With r2SCAN+rVV10, we obtain for a parallel bilayer of CdI2-type ZnCl2 on PtS2 sliding from AbC AbC to AbC BcA stacking (sites lettered from the bottom, anions in capitals, strained to a common lattice) (remark: not checked against measurements; rough, as the fitted sliding curve is poor) an interlayer slip barrier from AbC BcA stacking of 13.87 meV per unit cell, a sliding barrier per area (out of AbC BcA stacking) of 1.288 meV/Å² and a sliding barrier starting from the AbC AbC stacking configuration of 11.49 meV per unit cell.